LiRhSSe (R3m); LDA; enthalpy of formation: -0.87 eV atom⁻¹
BaRuPb2O6 (R-3); GGA-PBEsol; enthalpy of formation: -1.40 eV atom⁻¹
RbTlGeCl5Br (Imm2); PBEsol+SOC (remark: doubtful: it includes the strain energy of another functional's geometry); enthalpy of formation: -1.15 eV atom⁻¹
Rh2ZnIn (P4/mmm); AM05; enthalpy of formation: -0.40 eV atom⁻¹